{"compound": "Pd2AlCu", "space_group": "Pmma", "system": "2 + 2 superlattice", "method": "SG4", "formation energy [eV per atom]": -0.60}
{"compound": "tetragonal ZnPbBi2", "space_group": "P4/mmm, no. 123", "method": "MS-B86bl", "average DOS within approximately ±0.4 eV of the Fermi level [states/eV per atom]": 0.515}